[DFT (r2SCAN)] LaTiRh (P4/nmm): C_abs/V of a small sphere in water (400–700 nm) = 13 μm²/μm³, C_abs/V of a small sphere in water (700–1350 nm) = 5.6 μm²/μm³
[r²SCAN+rVV10] La5YTe6 (C2/m): modulus of elasticity in shear = 23.9 GPa, Young's modulus of elasticity = 63.5 GPa, negative ratio of transverse to axial strain = 0.33, mass density = 6.52 g/cc, bulk modulus = 61.8 GPa, universal anisotropy index A^U = 7.2
[hybrid DFT (HSE06)] Rb4HfO4 (P-1): computed smallest valence-to-conduction band separation at the same k-point = 4.17 eV, computed band gap including spin-orbit coupling = 4.09 eV, computed SOC-corrected minimum direct gap = 4.17 eV
[DFT (r2SCAN)] LiYCu2As2 (P-3m1): ε_2^inter(3 eV) = 14, ε_2^inter(5 eV) = 9.7
[DFT (r2SCAN)] Ta5AuS (F-43m): formation enthalpy = -0.39 eV per atom
[hybrid DFT (HSE06)] SrLa2Mn3O9 (P-3c1): magnitude of the largest Mn magnetic moment within atomic spheres = 3.30 μB
[r²SCAN+rVV10] C13H12ClCuN9S (Cmc2_1): absolute difference between majority- and minority-spin VBM energies = 0.10 eV, absolute difference between majority- and minority-spin CBM energies = 1.48 eV
[r²SCAN+rVV10] C7H5NOS (P-1): shortest H–N distance = 1.04 Å, shortest C–H distance = 1.08 Å, shortest C–O distance = 1.25 Å, C–C nearest-neighbor distance = 1.38 Å, shortest N–S distance = 1.69 Å